First-principles data

Formula & Space group & System & Theory & Result \\
\hline
AlSi$_{12}$C$_{12}$NH & P$\bar{3}$m1, no. 164 & - & r2SCAN+rVV10 & ionisation energy of a free-standing layer 1.62 eV; calculated smallest direct bandgap minus fundamental bandgap of an isolated layer 0.82 eV; calculated E$_g$(monolayer) − E$_g$(bulk) 0.08 eV \\
La$_2$Cs$_2$AsS$_2$ & R$\bar{3}$m, no. 166 & - & optB86b-vdW & ionisation energy of a free-standing layer 2.51 eV; vacuum potential step across an isolated monolayer 0.00 eV; calculated E$_g$(monolayer) − E$_g$(bulk) 0.00 eV; areal magnetization of an isolated monolayer 0 μB per nm²; exfoliation energy 20.4 meV/Å² \\
Al$_{16}$Cu$_{16}$Si$_4$O$_{41}$ & P1, no. 1 & - & r2SCAN+U+rVV10 & ionisation energy of a free-standing layer 6.89 eV; vacuum potential step across an isolated monolayer 0.26 eV; calculated E$_g$(monolayer) − E$_g$(bulk) 0.00 eV; areal magnetization of an isolated monolayer 9.4 μB per nm²; exfoliation energy 17.3 meV/Å² \\
Mo$_7$Ta$_8$S & P4mm, no. 99 & - & r2SCAN+rVV10 & ionisation energy of a free-standing layer 3.95 eV; vacuum potential step across an isolated monolayer 0.16 eV; calculated E$_g$(monolayer) − E$_g$(bulk) 0.00 eV; areal magnetization of an isolated monolayer 0 μB per nm² \\
InPdTe$_4$ & C2/c, no. 15 & orbitals: In Pd Te & r2SCAN+rVV10 & ionisation energy of a free-standing layer 5.29 eV; vacuum potential step across an isolated monolayer 0.00 eV; calculated E$_g$(monolayer) − E$_g$(bulk) 0.00 eV; areal magnetization of an isolated monolayer 0 μB per nm²; exfoliation energy 34.7 meV/Å² \\